DFT results

compound, space group, functional, remark, result
BaCmSi4N7, P63mc, r2SCAN, -, "sizes of spin moments (with spin-orbit coupling, Cm) 6.19 μB"
Ag3Al5, C2/m, r2SCAN, -, interband ε2 (3 eV) 12; interband ε2 (5 eV) 2.9
Ti3VMo, P21/m, r2SCAN, -, elastic constant (C44) 49.5 GPa; elastic constant (C55) 56.5 GPa; elastic constant (C66) 48.3 GPa; elastic constant (C15) 3.4 GPa; elastic constant (C25) 3.7 GPa; elastic constant (C35) 0.1 GPa
Ca4ZnIn intermetallic, C2/c, r2SCAN, -, reflectance (450 nm) 55 %; reflectance (550 nm) 68 %; reflectance (633 nm) 70 %; reflectance (650 nm) 70 %
ScRhPdPt, Pmmm, r2SCAN, -, field gradient Vzz (Pd) -4.94 ×10²¹ V/m²; field gradient's asymmetry (Pd) 0.37; quadrupole coupling size (Pd) 78.9 MHz; highest NQR line (Pd) 23.1 MHz
Rb2Sc(IO3)6, R-3, r2SCAN, -, nearest neighbours (I–O) 1.80 Å; nearest neighbours (Sc–O) 2.08 Å; nearest neighbours (Rb–O) 2.99 Å
copper sulfate, C2/c, r2SCAN, -, magnetic moment 0.00 μB/atom
Ca2MnPt4Ge3, P-4m2, r2SCAN, elastically unstable, density 10.1 g/cm³
Sc2ZrZn5 intermetallic, I4/mmm, r2SCAN, -, formation energy -0.32 eV/atom
CaMnOS, P63mc, r2SCAN, -, energy above hull 0.0 meV/atom; cohesive energy 4.97 eV/atom; density 3.34 g/cm³
Cs3IBr2, P-3m1, r2SCAN+rVV10, -, electron mass (in the ab plane) 0.38 m_e; electron mass (along c) 0.37 m_e
Pb3Mg3(TeO6)(PO4)2, P321, r2SCAN, -, electron mass (in the ab plane) 0.56 m_e; electron mass (along c) 0.51 m_e
Mg6Au10Zn intermetallic, P-31m, r2SCAN, -, colour CIELAB (L*) 91; colour CIELAB (a*) 1; colour CIELAB (b*) 3; colour CIELAB (C*) 4
CuS6Br2, P-1, r2SCAN+rVV10, -, electron effective mass 11.00 m_e
Cs3Ca2Br4Cl3, Immm, r2SCAN+SOC, -, r2SCAN gap with the coupling 5.40 eV
Cs4OCl, C2/c, HSE06, -, theoretical band gap 0.00 eV